| compound | case | theory | remark | minimum energy thermochemically required for the reaction at 0 K [eV] |
|---|---|---|---|---|
| the gas-phase dissociative ionization e⁻ + NbF2Cl3 → NbF2Cl2⁺ + Cl + 2 e⁻ | - | CCSD(T)//ωB97X-D3(BJ) | not checked against measurements; some of this molecule's thresholds have a large triples correction | 11.26 |
| gas-phase electron-impact dissociative ionization e + Cr(CO)5(OH2) → Cr(CO)4(OH2)⁺ + CO + 2e | - | r2SCAN-D4//ωB97X-D3(BJ) | not checked against measurements; the double hybrid and the other functionals disagree; a ground state's spin is unsure | 9.17 |
| the gas-phase dissociative electron attachment e⁻ + AlCl2(hmds) → AlCl(hmds) + Cl⁻ | hmds: bis(trimethylsilyl)amido | B2GP-PLYP-D3(BJ)//ωB97X-D3(BJ) | not checked against measurements | 1.60 |
| gas-phase dissociative ionization e⁻ + Se(NEtMe)2 → Se(NEtMe) + NEtMe⁺ (rearranged) + 2 e⁻ | - | PBE0-D3(BJ)//ωB97X-D3(BJ) | not checked against measurements | 6.94 |
| reaction Sb(NCO)3(g) + e⁻ → Sb(NCO)2(g) + NCO⁺(g) + 2e⁻ | - | ωB97M-V//ωB97X-D3(BJ) | not checked against measurements | 15.02 |
| the gas-phase dissociative ionization e⁻ + BH(tBu)2 → B(tBu)2 + H⁺ + 2 e⁻ | - | r2SCAN-D4//ωB97X-D3(BJ) | not checked against measurements | 17.77 |
| gas-phase ion-pair formation e⁻ + Bi(NMe2)2 → Bi(NMe2)⁻ + NMe2⁺ (rearranged) + e⁻ | - | PBE0-D3(BJ)//ωB97X-D3(BJ) | not checked against measurements | 6.22 |
| reaction TaCl4(NH2)(g) + e⁻ → TaCl4(g) + NH2⁺(g) + 2e⁻ | - | CCSD(T)//ωB97X-D3(BJ) | not checked against measurements | 14.80 |
| reaction Fe(CO)3(PF3)(g) + e⁻ → Fe(CO)2(PF3)(g) + CO⁺(g) + 2e⁻ | - | ωB97M-V//ωB97X-D3(BJ) | not checked against measurements; the double hybrid and the other functionals disagree; a ground state's spin is unsure | 15.58 |
| the gas-phase dissociative ionization e⁻ + Sb(tBu)Cl2 → SbCl2 + tBu⁺ + 2 e⁻ | - | CCSD(T)//ωB97X-D3(BJ) | not checked against measurements | 9.12 |
| gas-phase dissociative ionization e⁻ + Ti(OMe)4(SMe2) → Ti(OMe)4 + Me2S⁺ + 2 e⁻ | - | PBE0-D3(BJ)//ωB97X-D3(BJ) | not checked against measurements | 8.75 |
| gas-phase ion-pair formation e⁻ + Cu(NMe2)2 → Cu(NMe2)⁻ + NMe2⁺ (rearranged) + e⁻ | - | r2SCAN-D4//ωB97X-D3(BJ) | not checked against measurements | 8.02 |
| process e⁻ + FeCl2(CO)2 → FeCl2(CO)⁻ + CO (DEA, gas phase) | - | CCSD(T)//ωB97X-D3(BJ) | not checked against measurements; spin-contaminated | -1.81 |
| gas-phase dissociative ionization e⁻ + Mg(NMe2)(OH) → Mg(OH) + NMe2⁺ (rearranged) + 2 e⁻ | - | ωB97M-V//ωB97X-D3(BJ) | not checked against measurements | 8.66 |
| the gas-phase dissociative ionization e⁻ + LaEt2(OH) → LaEt(OH) + C2H5⁺ + 2 e⁻ | - | ωB97M-V//ωB97X-D3(BJ) | not checked against measurements | 10.62 |
| gas-phase dissociative electron attachment e⁻ + SbH(NEtMe)2 → SbH(NEtMe)⁻ + NEtMe | - | r2SCAN-D4//ωB97X-D3(BJ) | not checked against measurements | 0.79 |
| the gas-phase dissociative ionization e⁻ + Pt(CO)2(NMe3) → Pt(CO)2 + NMe3⁺ + 2 e⁻ | - | ωB97M-V//ωB97X-D3(BJ) | not checked against measurements | 8.34 |
| gas-phase electron-impact dissociative ionization e + Mn(SiH3)(CO)5 → Mn(CO)5⁺ + SiH3 + 2e | - | ωB97M-V//ωB97X-D3(BJ) | not checked against measurements; far from the other functionals; the double hybrid and the other functionals disagree | 9.77 |
| the gas-phase dissociative ionization e⁻ + InCl2(hmds) → InCl(hmds) + Cl⁺ + 2 e⁻ | hmds: bis(trimethylsilyl)amido | ωB97M-V//ωB97X-D3(BJ) | not checked against measurements | 16.90 |
| the gas-phase ion-pair formation e⁻ + BCl2(hfac) → BCl2⁺ + hfac⁻ + e⁻ | hfac: hexafluoroacetylacetonato | B2GP-PLYP-D3(BJ)//ωB97X-D3(BJ) | not checked against measurements | 8.71 |
| gas-phase dissociative ionization e⁻ + CuCp(OH) → CuCp + OH⁺ + 2 e⁻ | - | CCSD(T)//ωB97X-D3(BJ) | not checked against measurements | 15.79 |
| the gas-phase dissociative ionization e⁻ + InCl2(SMe) → InCl2 + SMe⁺ (rearranged) + 2 e⁻ | - | r2SCAN-D4//ωB97X-D3(BJ) | not checked against measurements | 10.64 |
| electron-induced dipolar dissociation of gaseous BH2(NiPr2) into H⁻ and BH(NiPr2)⁺ | - | CCSD(T)//ωB97X-D3(BJ) | not checked against measurements | 9.62 |
| gas-phase ion-pair formation e⁻ + VCl3(OtBu) → VCl2(OtBu)⁺ + Cl⁻ + e⁻ | - | ωB97M-V//ωB97X-D3(BJ) | not checked against measurements | 7.77 |